| Compound | Case | Functional | Remark | z − z(top heavy atom of the adsorbate-free surface) [Å] |
|---|---|---|---|---|
| (001)-oriented anatase TiO2 after surface hydroxylation (4.7 × 10¹⁴ terminal OH groups/cm²) | F atom (in F5Mo; bonded to Mo, and to Ti of the surface; F-Mo 1.99 Å, F-surface Ti 2.12 Å) of reacted MoF6 (split into F5MoO (with O from the slab, on Ti) and F (on Ti)), surface coverage 0.78 nm⁻² | r2SCAN+rVV10 | the real surface's full reconstruction is left out; other products may be lower | 0.3 |